Computed values

| formula | symmetry | case | method | remark | effective mass of electrons [mₑ] | experiment |
|---|---|---|---|---|---|---|
| InGaO3 | R3c, #161 | uniaxial strain ε = +4.5% along [0001] | DFT-r2SCAN | - | 0.20 | - |
| marcasite-type ruthenium diarsenide | Pnnm, #58 | - | DFT-PBE | - | 0.73 | - |
| CsH2PO4 | P21/m | +3.38% shear strain between [001] and [010] | LAK | - | 0.46 | - |
| Al2SeS | P-6m2, #187 | +4.5% equibiaxial strain in (0001), other strain components zero | PBE+D3(BJ) | doubtful | 0.69 | - |
| Cd2HgZnS4 | P3m1 | +0.8% biaxial strain in the (0001) plane | TPSS | - | 0.11 | - |
| chalcopyrite zinc germanium phosphide | - | - | GLLB-SC | - | 0.38 | - |
| Sr2HfTiO6 | Amm2, #38 | under uniaxial strain of +2.4% in the [100] direction, other dimensions fixed | DFT-PBEsol | - | 3.00 | - |
| WMoO6 | Pmn2_1, #31 | under biaxial strain of +1% in the (010) plane | rev-vdW-DF2 | - | 0.89 | - |
| GaAl3P2As2 | Pm, #6 | uniaxial strain ε = +2.4% along [001] | DFT (LDA) | - | 0.15 | - |
| Al3AsSb2 | P3m1 | -3% biaxial strain in the (10-10) plane | PBE+D3 | doubtful: the gap is so narrow that the bands may be inverted | 0.12 | - |
| NaNbN2 | R-3m, #166 | under biaxial strain of +1% in the (0001) plane | DFT-r2SCAN | - | 0.66 | - |
| zincblende aluminum arsenide | - | uniaxial strain ε = -2.4% along [001] | SCAN | - | 0.33 | unstrained AlAs (zinc blende, F-43m): electron mass 0.71 m_e (density-of-states) |
| BaMgTe2O7 | Ama2, #40 | uniaxial strain ε = -3% along [100] | DFT-PBEsol | - | 1.07 | - |
| AgKBr2 | P4/mmm | - | DFT-PBE | - | 0.26 | - |
| Ga4P3As | Amm2, #38 | - | DFT (LDA) | doubtful | 0.18 | - |
| Sn2Ge3SiN8 | Pm, #6 | - | DFT-PBE | - | 0.22 | - |
| molybdenum disulfide | - | freestanding sheet | DFT-PBE | - | 0.46 | - |
| HfGeO4 | P-4m2 | at 16 GPa | DFT-r2SCAN | - | 0.29 | - |
| Ga2AlP2As | P3m1, #156 | - | AM05 | - | 0.13 | - |
| Ba2TiZrO6 | P4/mmm, #123 | uniaxial strain ε = +2% along [100] | DFT-PBEsol | - | 0.59 | - |
| Mo2Se3Te | Imm2, #44 | under biaxial strain of -3% in the (010) plane | r²SCAN+D3(BJ) | doubtful | 0.47 | - |
| Zr2TiSiO8 | Cmmm, #65 | uniaxial strain ε = -2% along [100] | DFT-r2SCAN | doubtful | 1.89 | - |
| antiperovskite Na3OCl | - | under biaxial strain of +2% in the (111) plane | TASK | - | 0.47 | - |
| YGa2N3 | C2/c | on the lattice of YSc2N3 | DFT-PBEsol | - | 0.11 | - |